Computed values

We ran DFT-r2SCAN on BaCu2Ga2 (C2/c) and found that its DOS at the Fermi level is 0.30 per eV per atom.
We ran r2SCAN+rVV10 on CsPbBr3 (P4/mbm) and found that its in-plane (ab) electron effective mass is 1.0 m_e and its me*[001] is 0.10 m_e.
When monoclinic Co₂F₅ (Cc) is calculated with DFT-HSE06, the theoretical bandgap is 2.1 eV.
When monoclinic Ba₂SrY₂Cu₂PtO₁₀ (C2/m) is calculated with r2SCAN+U, the number of electrons in occupied 5p states per Ba atom is 5.9, the centre of gravity of the occupied Ba 5p states with respect to the top of the valence band is -11.44 eV, the number of electrons in occupied 4d states per Y atom is 1.3, the centre of gravity of the occupied Y 4d states with respect to the top of the valence band is -2.84 eV, the number of electrons in occupied 3d states per Cu atom is 9.2 and the centre of gravity of the occupied Cu 3d states with respect to the top of the valence band is -3.81 eV.
We ran DFT-r2SCAN on monoclinic Sc₂Cu₄Zn₃ (C2/m) and found that its volume per atom is 14 Å³ per atom.
When orthorhombic Ti₅Zn₆In (Immm) is calculated with DFT-r2SCAN, the ΔHf is -0.2 eV/atom.
When orthorhombic Cr₂NiRh₆ (Fmmm) is calculated with DFT-r2SCAN, the Cr atomic magnetic moment μ(Cr) is 2.45 Bohr magnetons and the Ni atomic magnetic moment μ(Ni) is -0.59 Bohr magnetons.
We ran r2SCAN+rVV10 on tetragonal Tl₅In₂GaSe₈ (P-42m) and found that its number of electrons in occupied 6s states per Tl atom is 1.7, its centre of gravity of the occupied Tl 6s states with respect to the top of the valence band is -5.00 eV, its number of electrons in occupied 6p states per Tl atom is 1.1, its number of electrons in occupied 5s states per In atom is 1.0, its centre of gravity of the occupied In 5s states with respect to the top of the valence band is -6.10 eV and its number of electrons in occupied 5p states per In atom is 1.6.
We ran DFT-r2SCAN on LiSr2ReO6 (I4/m) and found that its dE_g/dP is -4.3 meV/GPa, its theoretical volumetric deformation potential of the energy gap is 0.42 eV, its theoretical volume deformation potential of the minimum direct band gap is 0.24 eV and its bulk modulus B is 98.7 GPa.
We ran DFT-r2SCAN on monoclinic CsS₂O₄ (P2₁/c) and found that its modulus of elasticity in shear is 6.5 GPa, its Young's modulus is 16.8 GPa, its Poisson's ratio is 0.29, its mass density is 3.03 g cm⁻³, its bulk modulus B is 13.2 GPa and its universal anisotropy index A^U is 0.89.
We ran DFT-r2SCAN on Mo2P3 (C2/m) and found that its average QTAIM charge of Mo is 0.87 e and its average QTAIM charge of P is -0.58 e.
When hexagonal Ti₄GaC₂S (P-6m2) is calculated with DFT-r2SCAN, the modulus of elasticity in shear is 131 GPa, the Young's modulus is 310 GPa, the Poisson's ratio is 0.19, the mass density is 5.04 g cm⁻³, the bulk modulus B is 165 GPa and the universal anisotropy index A^U is 0.01.
When BaAu2InS4 (I222) is calculated with r2SCAN+rVV10, the barium 5d density of states at the Fermi energy per eV per barium atom is 0.028, the gold 5d density of states at the Fermi energy per eV per gold atom is 0.36, the indium 5s density of states at the Fermi energy per eV per indium atom is 0.010, the indium 5p density of states at the Fermi energy per eV per indium atom is 0.029 and the sulfur 3p density of states at the Fermi energy per eV per sulfur atom is 0.33.
When triclinic C₁₁H₁₃ON₄Cl (P1) is calculated with r2SCAN+rVV10 shifted to the HSE06 gap, the long-wavelength limit of the optical refractive index n∞ is 1.77, the high-frequency relative permittivity is 3.13, the 589 nm refractive index is 1.81, the long-wavelength Δn is 0.394, the birefringence (λ = 589 nm) is 0.451 and the constringence is 23.
We ran DFT-r2SCAN on LaAu5Zn (I-4m2) and found that its abs. cross section per particle volume (small sphere in water, 400–700 nm) is 22 μm²/μm³ and its abs. cross section per particle volume (small sphere in water, 700–1350 nm) is 5.3 μm²/μm³.
When Y7FeCl12 (R-3) is calculated with r2SCAN+rVV10, the maximum spin moment within an atomic sphere is 0.45 Bohr magnetons.